Computed values

clean (100) surface of TiN, reaction CHO2* → H* + CO2 at a full inhibitor layer of HCOOH (bound by HCOOH → CHO2* + ½ H2; 5.6 per nm²), 1.78 nm² of surface per supercell
functional: r2SCAN+rVV10
dTS(C–H) of the bond cleaved in the reaction: 2.03 angstrom
shorter of the two scissile oxygen–titanium bond distances at the transition state: 2.22 angstrom
oxygen–titanium distance in the transition state for the longer of the two such bonds broken in the reaction: 4.14 angstrom
lower bound on the imaginary frequency of the transition state: 318 cm^-1
ZPE contribution to the barrier height: -0.17 eV

about 10 Å of melt-quenched W2C sandwiched between fcc Rh(111) contacts, most stable of 3 small sampled cells, bottom-to-top order, close-packed rows aligned, the two electrodes aligned
functional: r²SCAN
remark: a learned potential made the glass
mean net atomic charge of interlayer W (Bader analysis): 0.89 e
mean net atomic charge of interlayer C (Bader analysis): -1.52 e

Cl_i in low-density a-InGaZnO4 (ρ = 5.53 g/cm³), averaged over sites, Fermi level at EC, chemical potential from ½Cl2
functional: r²SCAN
remark: a learned potential made the glass; not checked against measurements
E_f (q = -1): -1.17 eV

WBr3 + O⁺ + 2e⁻ channel in the electron ionization of gas-phase WOBr3
functional: B2GP-PLYP-D3(BJ)//ωB97X-D3(BJ)
remark: not checked against measurements
reaction threshold energy from thermochemistry at 0 K: 21.00 eV

cleavage of the Si–C bond in SiF3-CH3, a molecular model of low-k organosilicate glass, by aqueous H3PO4, 1 M etchant, 3 more waters treated explicitly, associative channel
functional: ωB97M-V/C-PCM//B3LYP-D4
remark: this method missed its lab check
effective activation Gibbs energy at 25 °C (maximum rise above the lowest preceding minimum, reactants included): 162.8 kJ mol⁻¹
log10(k_Eyring/s⁻¹) per bond at 25 °C with 1 mol/L etchant: -15.7

β-ZrF4(100) with one added ZrF4 unit, ligand transfer F* + HCl → Cl* + HF, which hands Cl to the added Zr atom (originally bonded to 6 F), 1.54 nm² cell
functional: transition-state theory on RPBE//r2SCAN+rVV10
remark: r2SCAN+rVV10 missed its lab check on barriers; the products lie above the transition state; the saddle may be that of another motion
log10 of the rate per empty site in s⁻¹ for gas-phase reactant at 1 Torr crossing the barrier at 150 °C: 2.7
log10 of the rate per empty site in s⁻¹ for gas-phase reactant at 1 Torr crossing the barrier at 250 °C: 2.5
log10 of the rate per empty site in s⁻¹ for gas-phase reactant at 1 Torr crossing the barrier at 350 °C: 2.4

Si vacancy with added 4 H near the interface of SiO2 on Si(001) (model 3), in the silicon, 3.4 Å away from interface 1
functional: HSE
remark: one site in one model; a nearby site is lower; a lower state of another sort isn't counted; includes a wider rearrangement of the stack; not checked against measurements
binding energy (positive if bound) relative to 4 separate atoms of interstitial H 8.3 Å into the Si (Fermi level at the VBM of Si): 6.29 eV
binding energy (positive if bound) relative to 4 separate atoms of interstitial H 8.3 Å into the Si (Fermi level at mid-gap of Si): 8.54 eV

bare ruthenium(0001), reaction [C2H3O2]* + MoO2Cl2 → Cl* + [C2H3O2]MoO2Cl* at a full inhibitor layer of acetic acid (bound by AcOH → C2H3O2* + ½ H2; 7.6 per nm²), less one molecule per cell,, 1.57 nm² of surface per supercell
functional: rev-vdW-DF2//r2SCAN+rVV10
remark: not checked against measurements
reaction energy before product desorption, relative to the separated reactants: -0.61 eV

TaI3 adsorbed on Si-terminated TaSi2(10-12)
functional: RPBE//rev-vdW-DF2
remark: the same calculation in rev-vdW-DF2 missed its lab check on binding energies; the surface itself rearranges
ΔG_ads (harmonic approximation, 200 °C, 10 Pa): -1.96 eV
ΔG_ads (harmonic approximation, 300 °C, 10 Pa): -1.65 eV
ΔG_ads (harmonic approximation, 400 °C, 10 Pa): -1.34 eV

a-Si3N4 with 4.3 NH2/nm² and 4.3 NH/nm², reaction C6H5S* + H2O → PhSH + OH* at a full inhibitor layer of benzenethiol (bound by PhSH + NH2* → C6H5S* + NH3; 3.4 per nm²), 1.16 nm² supercell, gas pressure 10 Pa
functional: transition-state theory on ωB97M-V//r2SCAN+rVV10
remark: r2SCAN+rVV10 missed its lab check on layers' densities and losses; its edge-sharing tetrahedra may be unusually reactive; one patch of a glass that a learned potential made; the loss may only thin the layer; the slab has a lower form
log10 of the net rate per site in s⁻¹ at 150 °C, for this reaction in the absence of competing ones: -11.1
log10 of the net rate per site in s⁻¹ at 250 °C, for this reaction in the absence of competing ones: -8.8
log10 of the net rate per site in s⁻¹ at 350 °C, for this reaction in the absence of competing ones: -7.3
log10 of the net rate per site in s⁻¹ at 450 °C, for this reaction in the absence of competing ones: -6.1

amorphous In2O3, H atom (neighbours In at 1.82 Å (which has 4 O), In at 1.86 Å (5 O); nearest O at 2.43 and 2.60 Å) at interstitial H (charge -1; as H on metal; nearest metals In at 1.8 Å, In at 1.9 Å, In at 3.2 Å, In at 3.3 Å and In at 3.4 Å)
functional: LAK on r2SCAN geometries
remark: such values missed their lab check, which had only other elements; a learned potential made the glass; usually not the lowest form at this charge; includes a lasting rearrangement of the glass
nuclear quadrupole coupling constant C_Q of ²H: 0.087 MHz
quadrupolar asymmetry: 0.09

antipolar Pbca ZrO2 co-doped with 12.5% Ta on the cation sublattice and 6.25% N on the anion sublattice, cell and ions relaxed to zero stress, single Zr28Ta4O60N4 SQS cell
functional: GGA-PBEsol
remark: not checked against measurements
shortest pseudocubic lattice parameter: 5.002 angstrom
middle pseudocubic lattice parameter: 5.063 angstrom
max(apc, bpc, cpc): 5.230 angstrom

conversion of adsorbed CH2CHC(O)CHCC and adsorbed oxygen into adsorbed CHCHC(O)CHCC and adsorbed OH on Rh(211)
functional: r2SCAN+rVV10//rev-vdW-DF2
remark: the same calculation in rev-vdW-DF2 missed its lab check; the slab's lower magnetic state isn't used
reaction barrier referenced to the separately adsorbed reactants: 1.39 eV

an O vacancy with added 2 F near the interface of amorphous Al2O3 on amorphous InGaZnO4, 0.7 Å into the amorphous InGaZnO4 from interface 2
functional: HSE
remark: one site in one model
net spin magnetic moment in charge state +2: 0.00 μ_B

Hf_Zr point defect in suspended monolayer 1T-ZrS2
functional: r2SCAN+rVV10
remark: such values missed their lab check
transition level (0/+2) above Ev: -0.45 eV
transition level (0/+2) below Ec: 1.99 eV
ε(+2/0) − E_vac: -7.25 eV

OH-terminated a-SiO2 (4.1 groups/nm²) following O–H* + Mo[NC(CH3)3]2[N(CH3)2]2(g) → O–Mo[NC(CH3)3]2[N(CH3)2]* + HN(CH3)2(g), H2 adsorbed, 1.45 nm² supercell, gas pressure 10 Pa
functional: transition-state theory on r2SCAN+rVV10
remark: not checked against measurements; one patch of a glass that a learned potential made; the slab has a lower form
log10 of the fractional coverage of physisorbed or chemisorbed intact molecules in equilibrium with the gas at 250 °C, not counting reactions: -7.6

VSi2 (P6222), Pt on Si's site
functional: GGA-PBEsol
remark: not checked against measurements
relative formation energy of Pt (most stable site = 0) under extreme V-rich conditions, at which a native defect forms at no energy cost: 0.00 eV
relative formation energy of Pt (most stable site = 0) under extreme Si-rich conditions, at which a native defect forms at no energy cost: 3.99 eV
formation energy relative to the most stable Pt site, at the midpoint of the chemical potential range: 1.34 eV

a free-standing (-101) film of 12 cation layers cut from monoclinic (P21/c) HfO2, bare
functional: LDA on r2SCAN+rVV10 geometries
remark: not checked against measurements
E_surf (mean of both faces): 1.71 J m⁻²
energy above the bulk monoclinic (P21/c) polymorph: 309.3 meV per cation
size of the vacuum-level shift from one face to the other: 0.00 eV

SiO2 on Si0.75Ge0.25(001) coherently strained to Si, Si dangling bond (backed by two Si and one Ge, a model of the Pb1 centre) near the interface, 1.0 Å into the Si0.75Ge0.25 from interface 1, total charge 0, reaction: Si• + H2 → Si-H + H
functional: RPBE + transition-state theory with a kT/h prefactor
remark: one path at one site in one model; the same calculation in HSE06 missed its lab check
base-10 logarithm of the zero-point-corrected forward rate in s⁻¹ at 125 °C: -2.2
base-10 logarithm of the zero-point-corrected forward rate in s⁻¹ at 400 °C: 4.2
zero-point-corrected log10 of the reverse reaction rate in s⁻¹ at 125 °C: 10.4
zero-point-corrected log10 of the reverse reaction rate in s⁻¹ at 400 °C: 11.7

non-crystalline In-Zn oxide of metal composition In:Zn = 2:1, O atom (bonded to 3 In and 1 Zn; to 2 In and 1 Zn without the defect; 2.47 Å from the defect) at interstitial H (charge -1; as a hydroxyl; nearest metals Zn at 2.6 Å, In at 2.7 Å, In at 2.8 Å, Zn at 2.9 Å and In at 3.1 Å)
functional: r²SCAN
remark: such values missed their lab check; a learned potential made the glass; it may ionize in a larger cell; metals trap two of the electrons, and in HSE06 such forms are almost never as stable as charge +1
nuclear quadrupole coupling constant C_Q of ¹⁷O: 3.88 MHz
quadrupolar asymmetry: 0.87

GaAs (gallium arsenide), vanadium dopant on a Ga site, charge q = 0, 2S = 2, n_def = 1×10²⁰ cm⁻³
functional: r2SCAN + T-matrix and Boltzmann transport
remark: this method missed its lab check; leaves out scattering by the defect's spin or reorientation
mean inverse phonon lifetime at 0.5 THz from the defect mass difference alone: 0.00079 ns⁻¹
mean inverse phonon lifetime at 1 THz from the defect mass difference alone: 0.015 ns⁻¹
mean inverse phonon lifetime at 1.5 THz from the defect mass difference alone: 0.11 ns⁻¹
mean inverse phonon lifetime at 2 THz from the defect mass difference alone: 0.81 ns⁻¹
mean inverse phonon lifetime at 3 THz from the defect mass difference alone: 3.9 ns⁻¹
mean inverse phonon lifetime at 4 THz from the defect mass difference alone: 0.63 ns⁻¹

non-crystalline In-Ga oxide of metal composition In:Ga = 3:1, O atom (bonded to 4 In; 3.73 Å from the defect) at interstitial H (charge -1; as H on metal; nearest metals In at 1.8 Å, In at 1.9 Å, Ga at 2.8 Å, Ga at 3.2 Å and In at 3.5 Å)
functional: r²SCAN
remark: such values missed their lab check; a learned potential made the glass; usually not the lowest form at this charge
nuclear quadrupole coupling constant C_Q of ¹⁷O: 2.58 MHz
quadrupolar asymmetry: 0.70

bond scission of adsorbed MoOF3 that gives MoOF2* and F* on molybdenum (321)
functional: rev-vdW-DF2
TS Mo···F distance (bond cleavage): 2.43 angstrom
abs(ν_imag) at the TS, rigid slab: 123 cm^-1
net Bader charge on the adsorbate in the activated complex: -2.00 e
ZPE difference between transition state and initial state: -0.02 eV

gas-phase reaction Si3H8 + HF → SiH2(SiH3)F + SiH4
functional: ωB97M(2)//PBE0-D3(BJ)
remark: not checked against measurements
reaction enthalpy ΔHr at T = 298 K: -115.5 kJ mol⁻¹